wurtzite AlN in P63mc, Ga on Al's site next to interstitial H, charge +1, atom: Ga with 4 N at 1.93 to 1.95 Å, part of the defect by DFT-r2SCAN => ground-state Bader charge of Ga 1.61 e
wurtzite GaN, nitrogen–gallium divacancy, charge 0, atom: Ga with 3 N at 1.86 to 1.88 Å, 2.3 Å from the defect by DFT-r2SCAN => ground-state Bader charge of Ga 1.49 e, defect-induced change in the Bader charge on gallium -0.12 e
indium gallium zinc oxide (InGaZnO4) in P2/m, monoclinic, defect pair of interstitial H and a Zn-site vacancy, Ga and Zn ordered in rows, charge -1, atom: Ga with 5 O at 1.87 to 2.02 Å, 3.1 Å from the defect by DFT-r2SCAN => ground-state Bader charge of Ga 1.93 e, defect-induced change in the Bader charge on gallium 0.00 e
zinc-blende GaAs in F-43m, C on As's site next to a vacancy of As, charge 0 by DFT-r2SCAN => partial charge q from Bader analysis of one Ga atom 3.9 Å away from the defect center, the lower in signed value of 2 types there 0.43 e, net Bader charge of one gallium atom located 3.9 Å from the center of the defect, for the higher-valued of 2 kinds of site there 0.80 e, QTAIM charge of a single As atom 4.4 Å away from the defect centre -0.68 e, QTAIM charge of a single As atom 4.5 Å away from the defect centre -0.66 e, QTAIM charge of a single As atom 5.1 Å away from the defect centre -0.64 e, avg. Bader charge (4 As sites, 5.2 Å from defect center) -0.68 e
Cu in Fm-3m, cubic, cleavage through a sheet of Ga on Cu sites in the (111) plane, 4.52 Ga atoms/nm² (1 per 4 primitive in-plane cells), charge-neutral supercell, cleavage plane between atomic layers 2.06 Å apart, Ga in the crystal prior to cleavage by DFT-r2SCAN => Ga Bader charge 0.28 e, shortest Ga-Cu interatomic distance 2.527 Å, expansion perpendicular to the sheet 0.11 Å
monoclinic Ga2O3, defect pair of an O-site vacancy and C on the O site, charge 0, on the Ga site with 4 O at 1.84 to 1.87 Å, the O site with 3 Ga at 1.84 to 1.94 Å and the O site with 4 Ga at 1.87 to 2.07 Å by DFT-r2SCAN => QTAIM charge of a single Ga atom 2.3 Å away from the defect centre 1.91 e, avg. Bader charge (2 O sites, 2.3 Å from defect center) -1.29 e, avg. Bader charge (2 Ga sites, 2.5 Å from defect center) 1.71 e, QTAIM charge of a single O atom 2.8 Å away from the defect centre -1.30 e, QTAIM charge of a single O atom 2.9 Å away from the defect centre -1.31 e, avg. Bader charge (2 O sites, 3.6 Å from defect center) -1.32 e
one Ga atom on free-standing monolayer h-BN with a divacancy, where it lands by r²SCAN+rVV10 => net Bader charge of Ga 1.09 e, atomic moment of gallium by Hirshfeld analysis 0.23 μ_B, total magnetisation 1 μ_B, nearest-neighbor Ga–N distance 1.84 Å, nearest-neighbor Ga–B distance 2.14 Å